First-principles data

| crystal | system | method | remark | mean electronic relative permittivity | measured |
|---|---|---|---|---|---|
| zinc telluride (ZnTe) | biaxial ε∥ = +2%, (001) plane | PBE+D3(BJ) | doubtful | 8.961 | unstrained ZnTe (F-43m): electronic permittivity = 7.28 (300 K) |